First-principles data

compound  space group  theory  formation enthalpy [eV atom⁻¹]
tetragonal WFe2Ni intermetallic  I4/mmm, #139  PET-OMat-S (machine-learned potential)  0.04